harmonic transition-state theory on r2SCAN+rVV10//rev-vdW-DF2 gives CCHCHCO* → CHCHC* + CO* on Ru(0001) (remark: the same calculation in rev-vdW-DF2 missed its lab check on barriers; the saddle is mainly another motion than the bond's breaking) a log10(k1/s⁻¹), forward step, T = 200 °C of 4.6, a log10(k1/s⁻¹), forward step, T = 300 °C of 6.2, a log10(k1/s⁻¹), forward step, T = 400 °C of 7.2 and a log10 of the backward rate constant in site⁻¹ s⁻¹ at 300 °C and unit coverages of 1.2.